Simulation summary

ωB97M-V//ωB97X-D3(BJ) run on gas-phase dissociative ionization e⁻ + Pt(CO)2(NMe3) → Pt(CO)(NMe3) + CO⁺ + 2 e⁻ (remark: not checked against measurements) finished: thermochemical threshold at 0 K = 14.82 eV
ωB97M-V//ωB97X-D3(BJ) run on the gas-phase ion-pair formation e⁻ + SiMe3(NMe2) → SiMe3⁻ + NMe2⁺ (rearranged) + e⁻ (remark: not checked against measurements) finished: thermochemical threshold at 0 K = 8.97 eV
PBE0-D3(BJ)//ωB97X-D3(BJ) run on e + Cr(C6H6)(CO)3 → C6H6 + Cr(CO)3+ + 2e (dissociative ionization, gas phase) (remark: not checked against measurements) finished: thermochemical threshold at 0 K = 8.85 eV
r2SCAN-D4//ωB97X-D3(BJ) run on gas-phase dissociative electron attachment e⁻ + LaH(tBu)2 → La(tBu)2⁻ (rearranged) + H (remark: not checked against measurements) finished: thermochemical threshold at 0 K = 2.30 eV